Calculated properties

PBE0 predicts that the scandium–yttrium complex (Sc_Hf–Y_Hf) in monoclinic HfO2 (remark: the host may rearrange around Sc_Hf–Y_Hf(+2); the host may rearrange around Sc_Hf–Y_Hf(+1)) has an ε(+2/+1) − Ev of 0.54 eV. HSE06 gives C on O's site next to W on In's site in bixbyite In2O3 (space group Ia-3) (remark: a level of C_O–W_In may be missing; shallow levels aren't counted) a minimum stable charge of 1 e. r2SCAN gives the (110) facet of β-Sb2O3 (Sb termination above O) a surface energy of 0.12 J m-2. r2SCAN predicts that a self-trapped electron in GeTa2O6 (space group Cc) has a trapping energy E_trap of 0.18 eV, a level position below the CBM of 0.93 eV and a lattice deformation energy of 0.75 eV. HSE06 predicts that the tin–hydrogen complex (Sn_In–H_i) in zinc-blende InP (space group F-43m) has an Eb (isolated defects minus complex) for (Sn_In-H_i)^{••} formed from Sn_In^{•} + H_i^{•} of -0.29 eV and an Eb (isolated defects minus complex) for (Sn_In-H_i)^{×} formed from Sn_In^{•} + H_i′ of 0.86 eV. r2SCAN gives the (11-20) facet of trigonal Hg2ZnS3 (space group P3m1) (Hg2ZnS3 termination above Hg2ZnS3, from the bulk band edges) an electron affinity of 5.35 eV. r²SCAN+rVV10 predicts that ZrTiSe4 (space group P2/m) has an exfoliation energy normalised by in-plane area of 20.2 meV/Å^2, an exfoliation energy per atom of 79 meV/atom, an ionization potential of the 2D sheet of 5.63 eV and a monolayer electron affinity of 5.46 eV. r2SCAN gives the (100) facet of NaCl-type PaN (PaN termination above PaN) a workfunction of 2.41 eV. HSE06 predicts that a boron monovacancy (V_B) in trigonal CsBaB3O6 (space group P321) (on the 6g position, fractional coordinates 0.2, 0.58, 0.71) has an ε(-2/-3) − Ev of 4.45 eV and an Ec − ε(-2/-3) of 1.21 eV. r²SCAN+rVV10 with HSE06 band edges gives an oxygen monovacancy (V_O) in monoclinic Bi2O2Se (space group C2/c) (remark: further charges may be stable) an ε(+2/0) − Ev of 1.39 eV and an Ec − ε(+2/0) of 0.22 eV. r2SCAN gives the (110) facet of C15b ZrCu5 (2 Cu termination above ZrCu3 and, on the other side, ZrCu3 termination above 2 Cu) a mean E_surf of 1.88 J m-2 and an average of the principal surface stresses (mean of both faces, tension positive) of 1.9 N/m. HSE06 predicts that a cadmium monovacancy (V_Cd) in tetragonal ordered Cd0.75Zn0.25Te (space group I-42m) (on the 2a site, fractional coordinates 0, 0, 0) has an ε(+2/0) − Ev of 0.32 eV and an Ec − ε(+2/0) of 1.39 eV. r2SCAN gives the (001) facet of monoclinic ZnPdGaO4 (space group C2/m) (half a plane of Ga termination above Zn) a surface energy of 1.32 J m-2. r²SCAN with HSE06 band edges gives F on O's site in Y4Al2O9 (space group P21/c) (site 4e at 0.08 0.51 0.39) a number of unpaired electrons in the +1 charge state of 0.00, a number of unpaired electrons in the 0 charge state of 1 and a number of unpaired electrons in the -1 charge state of 0.00. r²SCAN with HSE06 band edges predicts that Ge on Si's site in GeSi2O6 (space group C2/c) (in the growth that favours it most) (remark: further charges may be stable) has a formation energy (EF = Eg/2) of 0.43 eV. r2SCAN predicts that the (10-11) surface of hcp Au (space group P63/mmc) (ending in Au over Au) has an outward shift δz of outer Au atoms with respect to mid-slab of -0.09 Å.